We ran DFT-r2SCAN on triclinic TlGeBrF₆ in P1, triclinic and found that its formation energy is -2.10 eV per atom.